DFT results

(CH₉N₆)(C₂H₃O₂N₆) in No. 2 by HSE06+D3 -> formation energy -0.04 eV atom⁻¹